Computed values

With r2SCAN ΔSCF on r2SCAN+rVV10 geometries, we obtain for an N atom (in a molecule with no bond to the surface; bonded to C and W; one of 2 alike) of intact adsorbed W(NtBu)2(NMe2)2 on α-cristobalite SiO2(101) with 4.9 single silanols per nm² (coverage 0.61 per nm²) (remark: its lab check passed, but had no case like this) a N 1s binding energy (referenced to the vacuum level of the adsorbate-free surface, calibrated to one measured line) of 402.68 eV.
Calculations on a surface N atom (bonded to 2 Si, and to Pt of the adsorbate; 0.3 Å below the adsorbate-free surface's top heavy atom) beside reacted Pt(MeCp)Me3 (split into C9H15Pt (on N and Si) and H (on N)) on bare β-Si3N4(0001) (coverage 0.67 per nm²) with PBEsol ΔSCF on r2SCAN+rVV10 geometries (remark: its lab check passed, but had no case like this; the surface is metastable, as it has a lower form; other products may be lower) yield a N 1s binding energy (referenced to the vacuum level of the adsorbate-free surface, calibrated to one measured line) of 401.98 eV and an EB(N 1s) − EB(substrate N 1s) of -0.83 eV.
With r2SCAN ΔSCF on r2SCAN+rVV10 geometries, we obtain for an N atom (in C6H18N3Zr; bonded to 2 C and Zr) of the adsorbed product of the step Zr(NMe2)4 → Zr(NMe2)3* + NMe2* on bare monoclinic HfO2(-111) (coverage 0.76 per nm²) (remark: its lab check passed, but had no case like this; the product may have lower forms) a N 1s binding energy (referenced to the vacuum level of the adsorbate-free surface, calibrated to one measured line) of 403.05 eV.
With HSE06 ΔSCF on r2SCAN+rVV10 geometries, we obtain for an N atom (in C4H13HfN2O; bonded to 2 C and Hf; accepting an H bond from O; one of 2 alike) of the adsorbed product of the step O-Hf(NMe2)3* + H2O → O-Hf(NMe2)2(OH)* + HNMe2 (earlier: Hf(NMe2)4 binds at O-H and loses NMe2 as HNMe2) on hydroxyl-covered hexagonal La2O3(0001) bearing 10.0 OH groups per square nanometer (coverage 0.83 per nm²) (remark: its lab check passed, but had no case like this; one of several forms of this termination; the surface is metastable, as it has a lower form; the product may have lower forms; a little less sure, as it converged slowly) a N 1s binding energy (referenced to the vacuum level of the adsorbate-free surface, calibrated to one measured line) of 400.98 eV.